DFT results

Ge3Si (space group P3m1), neutral antisite germanium on the silicon sublattice, supercell size: 36 atoms, chemical potential limit: Ge-rich; MACE-MPA-0 (machine-learned potential); defect formation energy: 0.0 eV
AlCu (space group R-3m); PBE; density of electronic states g(E) within roughly 0.2 eV on either side of the Fermi level: 0.313 states/eV per atom; ⟨v_F⟩: 9.826 10⁵ m/s
TaWS2Se2 (space group P-6m2), neutral tantalum vacancy, 24-atom cell, μ_i = μ_i(pure element); LDA (remark: doubtful: it includes the strain energy of another functional's geometry); defect formation energy: 3.8 eV
Pb3Si2C (100) surface (space group I-4m2), d_slab = 6.2 Å; RPBE; density of electronic states g(E) within roughly 0.2 eV on either side of the Fermi level: 0.372 states/eV per atom
Bi2Te3 (space group R-3m), freestanding sheet, 3L; LDA; IP: 5.2 eV; vs expt.: Bi2Te3 (R-3m): ionisation energy 5.3 eV (photoemission threshold)
MoSTe (space group Cm), sheet, 1 layer; PBE+D3(BJ); cleavage energy: 0.5 J m⁻²
LaYO3 (11-20) surface (space group P3m1), d_slab = 3.8 Å; HSE06@PBE; IP: 5.6 eV
InGa3O6 (space group Cm), neutral oxygen vacancy (site 2 of 6), 30-atom cell, μ_i = μ_i(pure element); r2SCAN; defect formation energy: 4.5 eV
In4Ga2Se5S (space group Cm), freestanding sheet, 2L; HSE06@PBE (remark: doubtful); IP: 6.1 eV
zeta′-Au5Sn, neutral tin vacancy, supercell size: 24 atoms, chemical potential limit: Au-rich; PET-OMat-S (machine-learned potential); defect formation energy: 0.5 eV
SnGe (space group P63/mmc); PBE (remark: doubtful); density of electronic states g(E) within roughly 0.2 eV on either side of the Fermi level: 0.492 states/eV per atom
Y2CN3Br (space group Cmmm), germanium atom occupying a nitrogen lattice site (next to 4 Y), 1 out of 12; PBE; mean distance between the dopant and its 4 nearest neighbours: 2.745 angstrom; relative change in volume per atom: 12.07 %